HfSe5 (Cmcm, No. 63) / r2SCAN+rVV10 / D_calc 6.11 g/cm^3 / signed distance to the hull of all other phases (positive above) 29 meV atom⁻¹ / cohesive energy E_c 4.12 eV/atom / density of states at the Fermi level 0.00 per eV per atom
AuHf2 (I4/mmm, No. 139) / DFT-PBE / D_calc 14.85 g/cm^3 / signed distance to the hull of all other phases (positive above) -75 meV atom⁻¹ / cohesive energy E_c 5.73 eV/atom / density of states at the Fermi level 0.37 per eV per atom
Hg2As2O3 (I2_13, No. 199) / r2SCAN+rVV10 / magnetization M 0.00 μ_B/atom
ZrO2 (C2/m, No. 12) / DFT-r2SCAN / magnetization M 0.00 μ_B/atom
NaHS (P4/nmm, No. 129) / DFT-PBE / magnetization M 0.00 μ_B/atom
AgCsPoTe (P4/nmm, No. 129) / r2SCAN+rVV10 / D_calc 6.50 g/cm^3 / cohesive energy E_c 2.80 eV/atom / density of states at the Fermi level 0.373 per eV per atom
YTlTe2 (P6_3/mmc, No. 194) / r2SCAN+rVV10 / D_calc 6.66 g/cm^3 / signed distance to the hull of all other phases (positive above) 7 meV atom⁻¹ / cohesive energy E_c 4.16 eV/atom; vs measured: YTlTe2 (monoclinic): density 6.7 g/cm³ (X-ray density)
Au3CaSi2 (P6/mmm, No. 191) / DFT-r2SCAN / volume per atom 19.2 Å³/atom
LaCs3I6 (P4_2/m, No. 84) / r2SCAN+rVV10 / bulk elastic modulus 13 GPa
Be3Fe2Hf (P6/mmm, No. 191) / DFT-r2SCAN / formation enthalpy -0.11 eV/atom
Na2C3O6 (P-1, No. 2) / PBE0 / magnetization M 0.00 μ_B/atom
BiK6H2I (Fm-3m, No. 225) / DFT-HSE06 / calculated lowest direct bandgap 1.99 eV